DFT results

Formula	Space group	Theory	Formation energy [eV per atom]
BaO6Pa2	P-62m, hexagonal	r²SCAN	-3.38
LiRhSi4Y4	C2/m, monoclinic	r²SCAN	-0.87